First-principles data

crystal & space group & method & abs(ΔV)/number of H atoms inserted [Å^3] \\
\hline
tetragonal InCu2Lu2 & P4/mbm, #127 & DFT (r2SCAN) & 1.3 \\